Simulation summary

compound & space group & case & functional & work function [eV] \\
\hline
ZrPt6Sn & P4/mmm & (111) surface & r2SCAN+rVV10 & 4.91 \\